{"formula": "GaN (gallium nitride)", "case": "Li incorporated on the Ga sublattice paired with the H interstitial, charge +1, spin 1, about Cs symmetry, nucleus: Ga with 4 N at 1.91 to 1.96 Å, 3.84 Å from the atom with the most spin, mean of 2 alike", "xc": "hybrid DFT (HSE06)", "remark": "the isotropic part lacks core polarization", "⁶⁹Ga principal hyperfine coupling constant (smallest in magnitude) [MHz]": -5.66, "middle principal value of A(⁶⁹Ga) by magnitude [MHz]": -7.28, "largest-magnitude principal value of the ⁶⁹Ga hyperfine tensor [MHz]": -7.60}
{"formula": "InP", "sg": "F-43m", "case": "Ge on P's site at the P core of the 90° Shockley partial, Burgers vector 1/6⟨112⟩, line along ⟨110⟩, glide plane (111), core structure: glide set, with the double-period reconstruction, one defect per 16.7 Å of line", "xc": "DFT (r2SCAN)", "remark": "not checked against measurements", "Fermi level above the bulk VBM at which the defect in the bulk changes between charge states 0 and -1 [eV]": 0.12}
{"formula": "bulk GaAs (F-43m) in which P substitutes for 6.25% of the As (N_P = 1.4×10²¹ cm⁻³)", "case": "periodic array of neutral dopants, at the undoped r2SCAN lattice, no spin-orbit coupling", "xc": "LAK on r2SCAN geometries", "remark": "not checked against measurements", "dopant-induced VB edge shift (host-core reference) [eV]": -0.029, "unfolded spectral weight of the valence band maximum [%]": 99, "P character at the top of the valence band [%]": 3.8, "host-core-aligned shift of the conduction band minimum (CBM) with doping [eV]": -0.007, "unfolded spectral weight of the conduction band minimum [%]": 100, "fraction of the conduction band edge state on phosphorus [%]": 3.3}
{"formula": "diffusion of the pair of substitutional Mn and a vacancy on Ni sites along the (110) twin boundary in MnP-type NiSi", "xc": "RPBE", "remark": "not checked against measurements", "E_segr vs the same defect in bulk NiSi (<0 = bound) [eV]": -0.47}
{"formula": "rutile germanium dioxide", "case": "Cu incorporated on the Ge sublattice, charge -2, spin 1/2, about C2h symmetry, nucleus: Ge with 6 O at 1.80 to 1.93 Å, 2.83 Å from the atom with the most spin, mean of 2 alike", "xc": "PBEsol on HSE06 geometries", "nuclear quadrupole coupling constant CQ of ⁷³Ge [MHz]": -26.1, "net spin within the atom's Voronoi cell [electrons]": 0.000}
{"formula": "AbA AbA-stacked bilayer of MoSSe (Se-Mo-S from the bottom) over MoSSe (S-Mo-Se from the bottom)", "case": "under a vertical pressure of 1 GPa, sites lettered from the bottom, anions in capitals", "xc": "DFT (LDA)", "remark": "not checked against measurements", "total energy (enthalpy under pressure) referenced to AbA BcB stacking [meV per unit cell]": 102.04, "interlayer separation measured between the facing planes of atoms [Å]": 3.645}
{"formula": "AlN(10-10) surface with every topmost Al capped by one NH2 and every topmost N by one H", "case": "O atom (bonded to Mo; accepting an H bond from N; one of 2 alike) of intact adsorbed MoO2Cl2, coverage 1.08 per nm²", "xc": "r2SCAN+rVV10", "internuclear distance of the oxygen-molybdenum bond [Å]": 1.72, "r(H···A) as hydrogen-bond acceptor from N–H [Å]": 2.09, "height h above the top non-H atom of the adsorbate-free slab [Å]": 0.8}
{"formula": "tetragonal CuAl2 (copper dialuminide)", "sg": "I4/mcm, no. 140", "case": "randomly distributed W_Al substitutional defects, 6.2 per 100 lattice sites, or 9% of the Al sites, atoms at rest, averaged over directions", "xc": "PBEsol + Kubo-Greenwood", "residual resistivity ρ0 [μΩ-cm]": 86.6, "residual resistivity per unit defect concentration [μΩ cm per % of sites]": 14}